InGaZnO₄ (amorphous, low density, 4.75 g/cm³), In atom (neighbours O at 2.05, 2.09, 2.09 and 2.15 Å; H at 1.85 Å; nearest metal Ga at 2.91 Å; 1.85 Å from the defect) at interstitial H (charge 0; as H on metal; nearest metals In at 1.8 Å, Ga at 3.0 Å, Ga at 3.6 Å, Zn at 3.6 Å and Zn at 4.3 Å) by DFT-r2SCAN (remark: a learned potential made the glass; the structure isn't a minimum in HSE06; this method's Ga and In couplings were 30 to 70% too small in two measured radicals; the isotropic part lacks core polarization; this form is never the stable one in HSE06) => isotropic ¹¹⁵In hyperfine coupling -919 MHz, principal ¹¹⁵In hyperfine value (smallest in size) -888 MHz, principal ¹¹⁵In hyperfine value (middle in size) -913 MHz, principal ¹¹⁵In hyperfine value (largest in size) -956 MHz